With r2SCAN, we obtain for vacancy-ordered double perovskite rubidium hexaiodotellurate [P4/mnc] a net spin moment of 0.0 μB/atom.
With HSE06, we obtain for KMgH$_3$ (potassium magnesium hydride) [R$\bar{3}$] a heat of formation of -0.2 eV atom⁻¹.
With PBEsol, we obtain for thorium iridium silicide (ThIr$_2$Si$_2$) [I4/mmm] a net spin moment of 0.0 μB/atom.
Calculations on MgGa2Se4 [I-4] with r²SCAN+D3 yield a crystal density of 4.55 g cm⁻³ and an E$_{compound}$ − E$_{competing}$ phases of -7 meV atom⁻¹.